Formula & Space group & Case & Method & Remark & Result \\
\hline
B1 YN & - & under uniaxial strain of -3% in the [001] direction & DFT (r2SCAN) & - & softest optical mode frequency at q = 0 (negative if unstable) 138.1 cm⁻¹ \\
HfTiZnCu & P4mm & - & DFT (r2SCAN) & - & ρ$_{ph}$(300 K) in the ab plane 18.22 micro-ohm cm; c-axis electron-phonon resistivity at 300 K 49.76 micro-ohm cm; dimensionless electron–phonon coupling λ$_{el}$-ph 0.246; electron mean free path (EMFP) at 300 K 8.345 nm \\
filled beta-cristobalite-type CsTaN2 & Fd-3m & - & DFT (LDA) & doubtful & hole eff. mass (directional harmonic avg.) 0.472 mₑ \\
HfScCu & P4/mmm & - & PET-OMat-S (machine-learned potential) & - & softest optical mode frequency at q = 0 (negative if unstable) 56.93 cm⁻¹ \\